DFT results

splitting of adsorbed CO into carbon and oxygen adatoms on the (111) surface of iridium precovered with 7.8 CO per square nanometer, lateral cell area: 1.03 nm² | r2SCAN+rVV10//rev-vdW-DF2 (remark: not checked against measurements; the layer rearranges into a higher form than its reference, and a lower one may exist) | energy of reaction with all species adsorbed separately: 1.36 eV
a free-standing (111) film of 6 cation layers cut from monoclinic (P21/c) Hf0.5Zr0.5O2, Hf and Zr in alternate planes, bare, doped with 2 N for O and 1 O vacancy per 49 Å² cell, dopants in the second cation layer | one-shot HSE06 on r2SCAN+rVV10 orbitals and geometries (remark: not checked against measurements; includes a lasting rearrangement of the host) | solution energy with NH3 consumed and H2O released: 2.617 eV per N
W on Ga's site near the interface of amorphous Al2O3 on β-Ga2O3(-201), 2.3 Å into the β-Ga2O3 from interface 1 | HSE06 (remark: one site in one model) | charge transition level (CTL) +3/+2 with the β-Ga2O3 VBM set to zero: 2.55 eV | charge transition level (CTL) +2/+1 with the β-Ga2O3 VBM set to zero: 3.23 eV | charge transition level (CTL) +1/0 with the β-Ga2O3 VBM set to zero: 4.07 eV
the reaction Ti(N(CH3)2)2Cl2(g) + 3/2 [AlI3]2(g) + 9/2 H2(g) → TiAl(s) + 2 AlCl(g) + HN(CH3)2(g) + CH3NCH2(g) + 9 HI(g) | rev-vdW-DF2 (remark: this method missed its lab check, putting depositions too far uphill) | reaction energy (electronic): 14.57 eV | free energy of reaction, ΔGr, at 200 °C and a partial pressure of 1 bar for each gas: 9.77 eV | free energy of reaction, ΔGr, at 300 °C and a partial pressure of 1 bar for each gas: 8.88 eV | free energy of reaction, ΔGr, at 400 °C and a partial pressure of 1 bar for each gas: 8.00 eV
beta-Ga2O3, Ti_Ga–Zn_Ga complex, charge 0, on the Ga site with 6 O at 1.94 to 2.07 Å, atom: O with 1 Ti at 1.82 Å, 1 Ga at 1.85 Å and 1 Zn at 2.14 Å, 1.8 Å from the defect | r2SCAN | ground-state q_Bader(O): -1.20 e | O Bader charge variation ΔQ with respect to the perfect lattice: 0.10 e
perovskite cell of 8 SrTiO3 units with co-substitution of 1 Sr by Na and 1 Ti by Ta, one quasirandom arrangement, vanishing stress tensor, sp. gr. Cm | DD-PBE0 on r2SCAN+rVV10 geometries (remark: not checked against measurements) | calculated band gap Eg: 3.55 eV
added Sn atom in a-SiCN:H (H content 21 at.%), in charge state +1, EF = (E_VBM + E_CBM)/2, averaged over the most favourable site per cell | DD-PBE0 on r2SCAN geometries (remark: not checked against measurements; the glass is a bond-switching model; the guest binds to a flaw of the glass in some cells; the glass settled further in some cells; charge or spin leaves the guest in some cells) | dissolution energy with respect to a free Sn atom: -0.50 eV
bcc W Σ3 (111)[1-10] symmetric tilt grain boundary containing Re solute, area per solute atom of 0.70 nm² | r2SCAN (remark: this method missed its lab check) | lowest segregation energy, referenced to a substitutional site in bulk W (negative values favour segregation): -0.73 eV
Zr3Al (No. 221), C_i–V_Al complex | RPBE (remark: not checked against measurements; probably only metastable against splitting into two defects) | relative formation energy of C (most stable site = 0) under extreme Zr-rich conditions, at which a native defect forms at no energy cost: 2.23 eV | relative formation energy of C (most stable site = 0) under extreme Al-rich conditions, at which a native defect forms at no energy cost: 3.41 eV | relative formation energy of C (most stable site = 0) at chemical potentials midway between the two limits: 2.82 eV
SiO2(101) surface (α-cristobalite) bearing 4.9 OH/nm² as single silanols, reaction O-H* + MnCp2 → O-Mn(C5H5)* + CpH (first ligand exchange), lateral cell area of 1.63 nm² | RPBE//r2SCAN+rVV10 (remark: r2SCAN+rVV10 missed its lab check on barriers; a spin crossing wasn't calculated) | energy barrier measured from the adsorbed state: 1.23 eV | energy of the transition state above the separated reactants: 0.72 eV | reverse reaction barrier relative to the adsorbed product state: 0.70 eV | overall barrier height, largest energy difference between any state and a later, higher one, counting desorption: 1.23 eV
the reaction NHNH* → NHN* + H* on Rh(100) | r2SCAN+rVV10//rev-vdW-DF2 (remark: not checked against measurements) | energy of reaction with all species adsorbed separately: 0.07 eV
reaction 1/2 [NiCl2]2(g) + 6 SiH3Cl(g) → NiSi2(s) + 4 SiH2Cl2(g) + 5 H2(g) | rev-vdW-DF2 (remark: this method missed its lab check, putting depositions too far uphill) | reaction energy (electronic): -4.15 eV | free energy of reaction, ΔGr, at 200 °C and a partial pressure of 1 bar for each gas: -5.18 eV | free energy of reaction, ΔGr, at 300 °C and a partial pressure of 1 bar for each gas: -5.37 eV | free energy of reaction, ΔGr, at 400 °C and a partial pressure of 1 bar for each gas: -5.57 eV
the reaction Ni(CH2CHCH2)(Cp)* → Ni(CH2CHCH)(Cp)* + H* on Ni-terminated δ-Ni2Si(100) (axes b < a < c) precovered with 1.9 CH2CHCH2 per nm², 1.05 nm² cell | r2SCAN+rVV10//rev-vdW-DF2 (remark: the same calculation in rev-vdW-DF2 missed its lab check on clean surfaces' barriers; the layer rearranges into a higher form than its reference, and a lower one may exist; an adsorbate's ring lies on the surface, and has nearly left its metal) | intrinsic activation energy of the surface step, from the adsorbed reactant: 0.77 eV
In-Zn-O in the amorphous phase (In:Zn at. ratio 5:1), O atom (bonded to 4 In; 3.52 Å from the defect) at an O vacancy holding one H (charge +1; as H on metal; the missing O was bonded to 3 In; nearest metals In at 2.1 Å, In at 2.3 Å, In at 2.4 Å, Zn at 3.1 Å and In at 3.8 Å) | r2SCAN (remark: not checked against measurements; a learned potential made the glass; without the cell's charged background, about 0.2 eV higher per unit of positive charge; with the core hole its sign may differ) | O 1s BE shift (initial state only) vs. mean O BE of the defect-free film: 0.12 eV | O 1s binding energy shift in the initial-state approximation, relative to the same atom without the defect: 0.12 eV
an O vacancy in amorphous Ga-Sn-Zn oxide (Ga:Sn:Zn = 1:2:4), 12 sampled sites that can trap electrons, Fermi level at the conduction band minimum | HISS (remark: a learned potential made the glass; not checked against measurements) | proportion of sites with equilibrium charge state 0: 75 % | proportion of sites with equilibrium charge state +2: 25 %
a-TiSi2O6, reaction Ti-O + NH3 → Ti-NH2 + H-O of one molecule with one Ti-O bond, attack at Ti 6-fold coordinated by O, leaving O 3-fold coordinated by Ti at 92° and 98° to the reacting bond, one 2.18 Å bond chosen for low product energy | PBE0-D3(BJ) on r2SCAN+rVV10 geometries (remark: not checked against measurements; a learned potential made the glass; other bonds change too; the search is unsure in glasses with a metal) | relative energy ΔE of the reactant complex (free gas + empty glass = 0): -1.04 eV